- cubic cadmium(II) telluride, structure from r2SCAN with the rVV10 vdW correction: r²SCAN+rVV10 with independent particles and G0W0's gap (remark: at long wavelengths) refr. index 2.62, birefringence 0.000; vs expt.: refractive index 2.69 (single crystal, typical value)
- Ca4PrO(BO3)3 (PrCOB) in Cm, No. 8: PBE+D3 (remark: of the electrons alone, at long wavelengths) refr. index 1.80, birefringence 0.0396
- NaV2O5 in Pmmn, No. 59: revPBE+D3 (remark: of the electrons alone, at long wavelengths) refr. index 2.72, birefringence 1.34
- rhombohedral tetraboron carbide in R-3m, No. 166: HSE06+D3 (remark: of the electrons alone, at long wavelengths) refr. index 2.69, birefringence 0.248; vs expt.: refractive index 3.231 (trigonal, at 589 nm)
- CuN3 in I41/a, on the r2SCAN+D4 structure: r2SCAN meta-GGA (remark: of the electrons alone, at long wavelengths) refr. index 2.51, birefringence 0.975
- LiI (lithium iodide) in Fm-3m, No. 225: r²SCAN0 (remark: of the electrons alone, at long wavelengths) refr. index 1.92, birefringence 0.000; vs expt.: refractive index 1.96 (NaCl type, single crystal, at 470 nm)
- monoclinic dilithium carbonate, structure from r2SCAN with the rVV10 vdW correction: r2SCAN meta-GGA (remark: of the electrons alone, at long wavelengths) refr. index 1.53, birefringence 0.140; vs expt.: refractive index 1.43 (monoclinic, at 589 nm, lower of two listed values)
- cubic cadmium difluoride: r2SCAN meta-GGA (remark: of the electrons alone, at long wavelengths) refr. index 1.63, birefringence 0.000; vs expt.: refractive index 1.56 (at 589 nm, 298 K)
- LiNb3O8 (lithium triniobate) in P21/c, No. 14: HSE06 hybrid DFT (remark: of the electrons alone, at long wavelengths) refr. index 2.17, birefringence 0.0960
- CsCl-type caesium iodide: r²SCANh (remark: of the electrons alone, at long wavelengths) refr. index 1.74, birefringence 0.000; vs expt.: refractive index 1.84 (298 K, Na-activated)
- B1 common salt, with r2SCAN cell and atomic positions: DFT (PBEsol) (remark: on the structure from r²SCAN, of the electrons alone, at long wavelengths) refr. index 1.60, birefringence 0.000; vs expt.: refractive index 1.52 (IR window material)
- scheelite-type SrMoO4 in I41/a: r2SCAN meta-GGA (remark: of the electrons alone, at long wavelengths) refr. index 1.86, birefringence 0.00171; vs expt.: refractive index 1.91 (at 589 nm)
- ZnTe (zinc telluride) in F-43m, No. 216: HSEsol (remark: of the electrons alone, at long wavelengths) refr. index 2.73, birefringence 0.000; vs expt.: refractive index 2.7 (cubic, at 10600 nm)
- InI (indium monoiodide) in Cmcm, No. 63: r²SCAN+D3 (remark: of the electrons alone, at long wavelengths) refr. index 2.98, birefringence 0.249
- ErFeO3 (erbium ferrite) in Pnma, No. 62: RPBE (remark: of the electrons alone, at long wavelengths) refr. index 3.17, birefringence 0.172
- aragonite (calcium carbonate): PBE+D3 (remark: of the electrons alone, at long wavelengths) refr. index 1.70, birefringence 0.176; vs expt.: refractive index 1.63 (aragonite, at 589 nm, average over directions), size of the birefringence 0.153 (aragonite, single crystal, average value for the natural mineral)